DFT results

Compound	Case	Theory	Remark	Bader charge of the reacting O atom at the transition state [e]	Bader charge of the reacting Cl atom at the transition state [e]
a-HfO2 with a surface OH coverage of 6.7 per nm²	reaction HfCl4 → HfCl3* + Cl* at a full inhibitor layer of methanesulfonic acid (bound by MeSO3H + OH* → CH3SO3* + H2O; 4.2 per nm²), less one molecule per cell,, 1.19 nm² cell	r²SCAN+rVV10	one patch of a glass that a learned potential made; the reference layer relaxed to a lower form	-1.32	-0.70